Compound & Space group & Theory & Mean atomic volume [Å³ per atom] \\
\hline
BaRh$_{2}$SnGe & I4mm, #107 & r²SCAN & 23 \\